Within DD-PBE0 on HSE06 geometries, Mn on Ga's site in wurtzite GaN (space group P63mc) (charge +2, spin 1, about C3v symmetry) is found to have a total spin population on the Ga atoms of 0.10 electrons, a total spin population on the Mn atoms of 2.10 electrons and a total spin population on the N atoms of -0.21 electrons.